Computed values

Ca2Nb3O8 (C2/m); r²SCAN; maximum magnetic moment on an individual atom: 0.33 μ_B; saturation magnetic polarisation J_s: 0.00 T; magnetic energy difference ΔE = E_other − E_FM (lowest-energy other order): -41 meV per magnetic atom